Simulation summary

r2SCAN meta-GGA predicts that Ca<sub>2</sub>BN (Cmcm) has a magnetization M of 0.00 μB per atom.